PBE predicts that Co2PtPdSi2 (space group P-4m2, tetragonal) (uniaxial strain ε = +1.5% along [001]) has a unit cell dimension a of 3.889 angstrom, a c lattice constant of 5.541 angstrom, a calculated density of 9.424 g/cm³, a mean NN distance of 2.357 angstrom, a shortest Pd–X distance (X in the first shell) of 2.496 angstrom and a longest Pd bond length in the first coordination shell of 2.771 angstrom.